Calculated properties

PBEsol0 gives ScPb2TaO6 (space group Amm2) (-0.5% uniaxial strain along [001]) a computed VBM–CBM gap of 4.5 eV.

B3LYP predicts that rock-salt strontium oxide has a computed VBM–CBM gap of 5.2 eV. When SrO (Fm-3m) is measured, the band gap is 5.8 eV.